Simulation summary

Task: estimate the vdW-DF2 result for Co replacing Cr (Co_Cr) in Cr2MgTe4 (I4_1/amd, no. 141) (1-in-8 replacement).
Answer: net spin moment of the cell 21 μB and largest spin moment on one atom 2.952 μB

Task: estimate the LDA result for the (100) surface of Ti2Bi (I4/mmm) (10.2 Å film).
Answer: work function 4.2 eV

Task: estimate the r2SCAN result for Y8Ru (P-62m).
Answer: density of states within about 0.4 eV of the Fermi level 1.212 states/eV per atom

Task: estimate the LDA result for Ge replacing Sn (Ge_Sn) in PPd5Sn (P4/mmm, no. 123) (1-in-4 replacement) (remark: doubtful: it includes the strain energy of another functional's geometry).
Answer: substitution energy 0.7 eV

Q: What does r2SCAN give for a neutral Mo vacancy in WMoAl2 (P4mm) (32-atom cell, from the pure elements)?
A: The defect formation energy is 3.2 eV.

Task: estimate the PBEsol result for a neutral Hf-site vacancy (V_Hf) in HfN (P6_3/mmc, no. 194) (36 atoms per supercell).
Answer: density of states within about 0.4 eV of the Fermi level 0.246 states/eV per atom

Q: What does PBEsol give for neutral Zn on the Cu site (Zn_Cu) (6-fold site) in Cu5O8Zn (F-43m, no. 216) (relative to the pure elements, supercell of 28 atoms) (remark: doubtful)?
A: The defect formation energy is -1.6 eV.

Q: What does r2SCAN+D3(BJ)-ATM give for a neutral Ga-site vacancy (V_Ga) (site 2 of 2) in As7Ga2In5 (R3m, no. 160) (relative to the pure elements, supercell of 42 atoms) (remark: doubtful: it includes the strain energy of another functional's geometry)?
A: The defect formation energy is 3.7 eV.

Q: What does SG4 give for the (001) facet of AlPd8 (I4/mmm, no. 139) (thickness t = 3.9 Å)?
A: The density of states within about 0.2 eV of the Fermi level is 1.378 states/eV per atom.

Q: What does LDA give for neutral Zr on the Sc site (Zr_Sc) in CScSnZr (P-6m2, no. 187) (relative to the pure elements, supercell of 32 atoms) (remark: doubtful: it includes the strain energy of another functional's geometry)?
A: The defect formation energy is -0.4 eV.

Task: estimate the PBEsol result for the (100) surface of CaY2O2 (I4/mmm) (9.7 Å film).
Answer: work function 2.6 eV

Task: estimate the HSE12s result for Cu replacing Fe (Cu_Fe) (site 2 of 2) in Fe4Mn3 (R3, no. 146) (1-in-20 replacement).
Answer: density of states within about 0.4 eV of the Fermi level 0.391 states/eV per atom, spin polarisation near the Fermi level -36.50 %, net spin moment of the cell 118.6 μB and largest spin moment on one atom 4.134 μB

Q: What does HSE06+D3(BJ) give for an isolated sheet of CaF12Sb2 (C2, no. 5) (layer number N = 1)?
A: The electron affinity is 5.0 eV.

Q: What does r2SCAN give for the (110) facet of HfN5Ti2V2 (I4/mmm, no. 139) (thickness t = 4.2 Å)?
A: The work function is 2.6 eV.

Q: What does HSE06 give for the (001) facet of N5Nb3Ti2 (C2/m, no. 12) (thickness t = 9.7 Å)?
A: The work function is 3.1 eV.

Task: estimate the SOGGA result for the (001) facet of GaPdY (Pnma, no. 62) (thickness t = 15.0 Å).
Answer: work function 3.1 eV